Computed values

[PET-OMAD-S+D3(BJ) (machine-learned potential)] GaP, (110) surface plane, 15.6-Å-thick slab: surface energy per unit area = 1.2 J m-2; vs observed: surface energy = 0.94 J/m² ((110) face, fracture energy, fracture experiments)
[WC] NiSi2 (space group #225), (111) surface plane, 6.3-Å-thick slab: DOS within ~0.2 eV of EF = 0.459 states/eV per atom
[DFT (PBEsol)] YSc2InN4 (space group #119), (100) surface plane, 11.6-Å-thick slab: E_vac − E_VBM = 3.8 eV
[DFT (r2SCAN)] quartz-type GeO2, (0001) surface plane, 9.6-Å-thick slab: E_vac − E_VBM = 8.7 eV
[PET-OMat-S (machine-learned potential)] In4AlGaP3As3 (space group #8): volume = 26 Å³/atom
[DFT (PBEsol)] Al4N3P (space group #156), (11-20) surface plane, 4.9-Å-thick slab: electron affinity = 3.7 eV
[DFT (PBE)] HfNbAlC (space group #164): DOS within ~0.2 eV of EF = 0.319 states/eV per atom, GH = 112.3 GPa, Young's modulus E in the Hill approximation = 270.4 GPa, elastic stiffness c11 = 302.8 GPa, elastic stiffness c12 = 74.00 GPa, elastic stiffness c13 = 86.90 GPa
[DFT (r2SCAN)] SrScSi4 (space group #119), (100) surface plane, 8.4-Å-thick slab: E_vac − EF = 3.3 eV
[DFT (PBEsol)] MoFe2B4 (space group #71), (001) surface plane, 12.5-Å-thick slab: net magnetic moment μ = 0.3 μB per atom
[DFT (r2SCAN)] Ga2AlAsSb2 (space group Imm2), (100) surface, 6.4 Å film: calculated energy gap = 0.2 eV
[rev-vdW-DF2] PbBrI (space group #160), 2D sheet, layer count 3 (remark: doubtful): electron affinity = 4.0 eV
[r²SCAN+rVV10] RuBr3 (space group P63/mcm), I substituting for Br, 1 in 18 (remark: doubtful): DOS within ~0.4 eV of EF = 0.571 states/eV per atom